DFT results

Al$_{2}$Ga$_{2}$Ge$_{4}$TeSe$_{3}$ (0001) surface (R3m), against: TiO2 by band alignment (HSE06, as a correction to r2SCAN) (remark: from the mean of two unlike faces) -> HSE06 electron barrier height Φ$_{e}$ from rutile-phase TiO$_{2}$ 1.21 eV, HSE06 valence band offset E$_{v}$(rutile TiO$_{2}$) − E$_{v}$(material) -3.44 eV, limiting carrier injection barrier from rutile TiO$_{2}$ (HSE06) -3.44 eV
ZrMgCu$_{2}$Sr$_{2}$Se$_{6}$ (10$\bar{1}$) surface (P2$_{1}$/c), against: TiO2 by band alignment (HSE06, as a correction to r2SCAN) (remark: about 1.0 eV less on a face of like energy) -> HSE06 electron barrier height Φ$_{e}$ from rutile-phase TiO$_{2}$ 1.64 eV